Simulation summary

formula & case & functional & remark & result \\
\hline
amorphous SiO2 with 4.1 OH/nm² & reaction C4H10O3P* + H2 → BuPO3H2 + H* at a full inhibitor layer of butylphosphonic acid (bound by BuPO3H2 + OH* → PC4H10O3* + H2O; 3.4 per nm²), 1.45 nm² cell, gas at 10 Pa & transition-state theory on ωB97M-V//r²SCAN+rVV10 & r2SCAN+rVV10 missed its lab check on layers' densities and losses; one patch of a glass that a learned potential made; the slab has a lower form & Arrhenius activation energy of the reaction from the adsorbed state (250 °C) 1.62 eV; log10 of the rate constant of the reaction from the adsorbed state in s⁻¹ (250 °C) -6.5; log10 of the reverse rate constant in s⁻¹ (250 °C) 3.5; Arrhenius activation energy of desorption of the gaseous product (250 °C) 1.29 eV; log10 of the rate constant of desorption of the gaseous product in s⁻¹ (250 °C) 6.9; log10 of the reaction probability per collision (250 °C) -19.2 \\
amorphous Si3N4 film surface with NH2 and NH site densities of 4.3 and 4.3 nm⁻², respectively & reaction Mo(cht)(CO)3 → Mo(cht)(CO)2* + CO (Mo(cht)(CO)3 = tricarbonyl(cycloheptatriene)molybdenum), 1.16 nm² cell, gas at 10 Pa & transition-state theory on ωB97M-V//r²SCAN+rVV10 & r2SCAN+rVV10 missed its lab check on sticking probabilities; its edge-sharing tetrahedra may be unusually reactive; one patch of a glass that a learned potential made; the slab has a lower form & Arrhenius activation energy of the reaction from the adsorbed state (250 °C) 1.49 eV; log10 of the rate constant of the reaction from the adsorbed state in s⁻¹ (250 °C) -2.2; log10 of the reverse rate constant in s⁻¹ (250 °C) 2.7; log10 of the reaction probability per collision (250 °C) -11.7 \\